Computed values

| Crystal | Symmetry | Case | Functional | Remark | Result |
|---|---|---|---|---|---|
| Ru2IrCo3 | Amm2, #38 | - | r2SCAN | - | average DOS within approximately ±0.4 eV of the Fermi level 1.153 states/eV per atom; spin polarisation in the vicinity of the Fermi level 3.76 %; maximum site-projected spin moment 1.892 μ_B |
| LaRu2Zn2C | P4/mmm, #123 | boron on the carbon site, 1 in 4 | r2SCAN | - | average DOS within approximately ±0.4 eV of the Fermi level 0.470 states/eV per atom |
| PtPd3Se8 | C2/m | neutral Pt interstitial, 36-atom cell | r2SCAN+rVV10 | - | average DOS within approximately ±0.4 eV of the Fermi level 0.348 states/eV per atom |
| Pt5Al | C2/m | Zn substituting for Pt (site 2 of 3), 1 in 30 | r2SCAN | - | average DOS within approximately ±0.4 eV of the Fermi level 0.678 states/eV per atom |
| alpha-MoB2 | P6/mmm, #191 | zirconium on the molybdenum site, 25% Zr | HSE06 | - | average DOS within approximately ±0.4 eV of the Fermi level 0.312 states/eV per atom |
| Ta4Se3S5 | Cm | - | r2SCAN+D3(BJ) | - | average DOS within approximately ±0.4 eV of the Fermi level 0.473 states/eV per atom |
| NbIr | P4/mmm, #123 | arsenic on the iridium site, 1 in 16 | LDA | - | average DOS within approximately ±0.4 eV of the Fermi level 0.770 states/eV per atom |
| Y4Pd12PS15 | R32, #155 | - | PBEsol | - | average DOS within approximately ±0.4 eV of the Fermi level 0.278 states/eV per atom |
| Ta3NbV2C6 | P4mm, #99 | zirconium on the vanadium site (site 1 of 2), 1 in 8 | r2SCAN | - | average DOS within approximately ±0.4 eV of the Fermi level 0.384 states/eV per atom |
| HfZrCGe | P-6m2 | - | TM | - | average DOS within approximately ±0.4 eV of the Fermi level 0.363 states/eV per atom |
| ordered La4Ge2.5Sn0.5 | I-4, #82 | - | HSE03 | - | average DOS within approximately ±0.4 eV of the Fermi level 0.366 states/eV per atom |
| B2 NiAl | - | rhenium on the nickel site, 1 in 16 | r2SCAN-L | - | average DOS within approximately ±0.4 eV of the Fermi level 0.474 states/eV per atom |
| MoB3 | R-3m, #166 | - | r2SCAN | - | average DOS within approximately ±0.4 eV of the Fermi level 0.112 states/eV per atom |
| orthorhombic Cu2GeSe3 | - | platinum on the germanium site, 1 in 5 | PBEsol | doubtful: it relaxed to a cell whose proportions differ from the given one's by over 8% | average DOS within approximately ±0.4 eV of the Fermi level 0.299 states/eV per atom |
| 1T-VS2 | P-3m1 | F substituting for S, 5.56% F | r2SCAN+D3(BJ) | doubtful: the cells may differ in a second way, such as a distortion that only some of them made, so their differences needn't come from the stated change | average DOS within approximately ±0.4 eV of the Fermi level 0.374 states/eV per atom; spin polarisation in the vicinity of the Fermi level 70.14 %; total spin magnetic moment of the cell 9.992 μ_B; maximum site-projected spin moment 1.294 μ_B |
| SrZn2AlSi | I4mm | neutral Al vacancy, 25-atom cell | LDA | - | average DOS within approximately ±0.4 eV of the Fermi level 0.312 states/eV per atom |